DFT results

Compound & Space group & Functional & Result \\
\hline
Ba1 O4 Zn3 & Cmc2_1 & r²SCAN & hydrostatic charge constant (d_h) 20.5 pC/N; minimum principal piezoelectric strain coefficient for a field along the polar axis -18.1 pC/N; max. piezoelectric shear coefficient d_shear 50.0 pC/N; maximum thickness-shear electromechanical coupling coefficient k² 37.3 % \\
Cu1 Na1 S3 Si1 & Cc & r²SCAN & hydrostatic charge constant (d_h) 2.4 pC/N; max. piezoelectric shear coefficient d_shear 12.4 pC/N; maximum thickness-shear electromechanical coupling coefficient k² 2.9 %; clamped-film sensing figure of merit 4.7 GV/m \\
Hf3GeO8 & I-42m & r²SCAN & hydrostatic charge constant (d_h) 0.0 pC/N; max. piezoelectric shear coefficient d_shear 165.9 pC/N; maximum thickness-shear electromechanical coupling coefficient k² 66.2 % \\
Al3 H2 Li1 O6 & R3m & r²SCAN & hydrostatic charge constant (d_h) 31.7 pC/N; minimum principal piezoelectric strain coefficient for a field along the polar axis 3.4 pC/N; max. piezoelectric shear coefficient d_shear 16.2 pC/N; maximum thickness-shear electromechanical coupling coefficient k² 14.6 % \\
ordered Sc0.125Al0.875N & P3m1 & r²SCAN & hydrostatic charge constant (d_h) 1.6 pC/N; minimum principal piezoelectric strain coefficient for a field along the polar axis -3.0 pC/N; max. piezoelectric shear coefficient d_shear 8.9 pC/N; maximum thickness-shear electromechanical coupling coefficient k² 9.4 % \\
Al1 Cd1 Na1 S4 Sr1 & Pc & r²SCAN & hydrostatic charge constant (d_h) 18.9 pC/N; max. piezoelectric shear coefficient d_shear 38.7 pC/N; maximum thickness-shear electromechanical coupling coefficient k² 20.9 % \\
Al2 Be1 Hf1 N4 & Pc & r²SCAN & hydrostatic charge constant (d_h) 4.3 pC/N; max. piezoelectric shear coefficient d_shear 20.2 pC/N; maximum thickness-shear electromechanical coupling coefficient k² 19.3 % \\
Al1 Na1 S3 Zn1 & Cc & r²SCAN & hydrostatic charge constant (d_h) 1.6 pC/N; max. piezoelectric shear coefficient d_shear 13.7 pC/N; maximum thickness-shear electromechanical coupling coefficient k² 6.6 %; clamped-film sensing figure of merit 6.5 GV/m \\
orthorhombic MgGeN2 & Pna21 & r²SCAN & hydrostatic charge constant (d_h) 0.6 pC/N; minimum principal piezoelectric strain coefficient for a field along the polar axis -3.8 pC/N; max. piezoelectric shear coefficient d_shear 8.2 pC/N; maximum thickness-shear electromechanical coupling coefficient k² 7.8 %; clamped-film sensing figure of merit 12.3 GV/m \\
4H-SiC & P63mc & r²SCAN & hydrostatic charge constant (d_h) 0.1 pC/N; minimum principal piezoelectric strain coefficient for a field along the polar axis -0.1 pC/N; max. piezoelectric shear coefficient d_shear 0.2 pC/N; maximum thickness-shear electromechanical coupling coefficient k² 0.0 % \\
wurtzite BeO & - & r²SCAN & hydrostatic charge constant (d_h) 0.1 pC/N; minimum principal piezoelectric strain coefficient for a field along the polar axis -0.4 pC/N; max. piezoelectric shear coefficient d_shear 0.8 pC/N; maximum thickness-shear electromechanical coupling coefficient k² 0.2 % \\
ordered ZnZr0.9375Ti0.0625N2 & P1 & r²SCAN & hydrostatic charge constant (d_h) 62.7 pC/N; max. piezoelectric shear coefficient d_shear 221.6 pC/N; maximum thickness-shear electromechanical coupling coefficient k² 59.7 % \\
ferroelectric LiNbO3 & R3c & r²SCAN & hydrostatic charge constant (d_h) 6.7 pC/N; minimum principal piezoelectric strain coefficient for a field along the polar axis -0.3 pC/N; max. piezoelectric shear coefficient d_shear 85.0 pC/N; maximum thickness-shear electromechanical coupling coefficient k² 51.9 % \\
rhombohedral BaTiO3 & R3m & r²SCAN & hydrostatic charge constant (d_h) 23.5 pC/N; minimum principal piezoelectric strain coefficient for a field along the polar axis 5.4 pC/N; max. piezoelectric shear coefficient d_shear 331.0 pC/N; maximum thickness-shear electromechanical coupling coefficient k² 78.5 %; clamped-film sensing figure of merit 10.1 GV/m \\
beta-NaFeO2 & - & PBEsol+U & hydrostatic charge constant (d_h) 1.3 pC/N; minimum principal piezoelectric strain coefficient for a field along the polar axis -8.9 pC/N; max. piezoelectric shear coefficient d_shear 17.7 pC/N; maximum thickness-shear electromechanical coupling coefficient k² 10.7 % \\
SrGaAsTe & Cmc21 & r²SCAN & hydrostatic charge constant (d_h) 9.7 pC/N; minimum principal piezoelectric strain coefficient for a field along the polar axis -3.4 pC/N; max. piezoelectric shear coefficient d_shear 14.8 pC/N; maximum thickness-shear electromechanical coupling coefficient k² 3.5 % \\